We ran r²SCAN on LuSbO4 (space group I41/a) and found that its calculated min. direct gap is 3.054 eV.
When IrN2 (space group P21/c) (biaxial ε∥ = -2.4%, (010) plane) is calculated with CHGNet 0.3.0 (machine-learned potential) (remark: doubtful), the lowest optical-branch frequency at the BZ center (negative for an imaginary mode) is 81.44 1/cm.
We ran HSE06 on Ru3Nb2Mg (space group P4/mmm) (remark: without LO-TO splitting) and found that its highest phonon wavenumber at q = 0 (without LO–TO splitting) is 348 1/cm.
When HfSeH2 (space group R3m) is calculated with vdW-DF-cx, the lowest optical-branch frequency at the BZ center (negative for an imaginary mode) is 167.3 1/cm.
We ran optB88-vdW on BaSrTiTe4 (space group P21/m) and found that its heat of formation is -1.35 eV/atom.
When NaTlCaS2 (space group C2/m) is calculated with r²SCAN, the mh* (harmonic average over directions) is 0.815 m0.
We ran SevenNet-0 (machine-learned potential) on Bi2S3 (space group R-3c) (+1.6% uniaxial strain parallel to [0001]) and found that its lowest optical-branch frequency at the BZ center (negative for an imaginary mode) is 19.50 1/cm.
We ran PBEsol on HSE06 bands + SOC on SiC (space group P42/mnm) (+0.8% biaxial strain in the (001) plane) and found that its directionally averaged electron mobility at 300 K is 1504 cm²/Vs and its mean μe in the strained plane at 300 K is 1672 cm²/Vs. Experimentally, unstrained SiC (4H) has an electron mobility of 1000 cm²/(V s) (bulk mobility, upper value).
When Ga7PAs6 (space group I-4m2) is calculated with HISS, the electron effective mass is 0.09 m0.
We ran PBEsol on RbMgCuSe2 (space group Cmme) and found that its shear modulus (VRH average) is 9.90 GPa, its polycrystalline Young's modulus (Hill) is 25.88 GPa, its polycrystalline Poisson's ratio ν (Hill average) is 0.307, its longitudinal sound velocity vl (polycrystalline) is 2.912 km/s and its polycrystalline transverse sound velocity is 1.536 km/s.
We ran r²SCAN on IrAsTe (space group Pca21) and found that its electron effective mass is 0.79 m0.
When Sn4Al2O11 (space group P-1) is calculated with SCAN+rVV10, the heat of formation is -2.25 eV/atom.
We ran LDA on CuV2Si (space group P4/mmm) (keeping the V2CuAl lattice) (remark: doubtful) and found that its average vF is 3.766 10⁵ m/s.
We ran BEEF-vdW on Mg2STe (space group R3m) and found that its heat of formation is -1.15 eV/atom.
We ran HSE06 on InAg5 (space group R32) and found that its D(E) averaged from about 0.2 eV below to about 0.2 eV above EF is 0.239 states/eV per atom.
When AgPd2V (space group P4/mmm) is calculated with PBEsol, the lowest optical-branch frequency at the BZ center (negative for an imaginary mode) is 99.50 1/cm.